DFT (r2SCAN) gives a (11-22) slab of AlAuSc (P-62c, no. 190) (half a layer of Au termination above AuAl) a work function of 4.3 eV.

DFT (r2SCAN) gives a (001) slab of Al10Fe2Th (Cmcm, no. 63) (ThAl4 termination above Al) a work function of 3.9 eV.

DFT (r2SCAN) gives a (100) slab of half-Heusler SnNiTi (TiSn termination above Ni) a work function of 4.1 eV.

DFT (r2SCAN) predicts that a (11-21) slab of TlPdEr (P-62m, no. 189) (half a layer of Pd termination above 2 Pd) has a work function of 3.7 eV.

DFT (r2SCAN) gives the (100) surface of Ba2GaSn3 (Cm) (ending in Ba over Sn) a work function of 1.6 eV.

DFT (r2SCAN) predicts that a (100) slab of Pt5Ni (P4/mmm, no. 123) (NiPt2 termination above 3 Pt) has a work function of 4.9 eV.

DFT (r2SCAN) gives the (0001) surface of Zr6NiGa2 (P-62m) (ending in Zr3Ga2 over Zr3Ni) a work function of 3.3 eV.

DFT (r2SCAN) gives a (0001) slab of ordered Sr0.5Ca0.5Au2 (P6/mmm, no. 191) (2 Au termination above Ca) a work function of 5.0 eV.

r2SCAN+rVV10 predicts that the (0001) surface of SrC18 (P-62m) (ending in 6 C over Sr) has a work function of 3.5 eV.

DFT (r2SCAN) gives a (001) slab of In5PdLa (P4/mmm, no. 123) (LaIn termination above 2 In) a work function of 2.8 eV.

DFT (r2SCAN) predicts that the (100) surface of RhZn13 (C2/m) (ending in Zn over 2 Zn) has a work function of 4.3 eV.

DFT (r2SCAN) gives a (100) slab of B2 InNi (half a layer of In termination above Ni) a work function of 4.0 eV.

DFT (r2SCAN) predicts that the (10-11) surface of Sr3MgIrO6 (R-3c) (ending in O over SrMg) has a work function of 3.0 eV.

DFT (r2SCAN) gives a (10-11) slab of Mg2La (P63/mmc, no. 194) (half a layer of Mg termination above La) a work function of 3.2 eV.

DFT (r2SCAN) gives the (010) surface of Ni4Sn3Sb (Pmm2) (ending in 2 Sn over 2 Ni) a work function of 3.9 eV.

DFT (r2SCAN) predicts that a (001) slab of InPd6Mn (P4/mmm, no. 123) (2 Pd termination above MnPd) has a work function of 4.9 eV.

DFT (r2SCAN) predicts that a (111) slab of CsCl-type CdSm (Pm-3m, no. 221) (Sm termination above Cd) has a work function of 2.6 eV.

DFT (r2SCAN) gives a (111) slab of PtBaGe (P213, no. 198) (Ba termination above Ge) a work function of 3.1 eV.

DFT (r2SCAN) predicts that the (111) surface of Ba7Al4Ge9 (Fmm2) (ending in Ge over Ge and Ge) has a work function of 3.6 eV.

DFT (r2SCAN) predicts that a (110) slab of SnTaHf (I4/mmm, no. 139) (HfSn termination above Ta) has a work function of 4.3 eV.

DFT (r2SCAN) predicts that a (001) slab of ReNiSr2O6 (I4/m, no. 87) (NiReO4 termination above Sr2O2) has a work function of 4.1 eV.

DFT (r2SCAN) predicts that a (20-1) slab of AuSrBaO3 (C2/m, no. 12) (half a layer of Ba termination above SrAuO) has a work function of 3.0 eV.

DFT (r2SCAN) gives a (010) slab of Sc3Ge7 (Cmmm, no. 65) (half a layer of Ge termination above ScGe) a work function of 4.8 eV.

DFT (r2SCAN) gives a (100) slab of Ag16Ca6N (Im-3m, no. 229) (Ca4Ag4N termination above 4 Ag) a work function of 3.1 eV.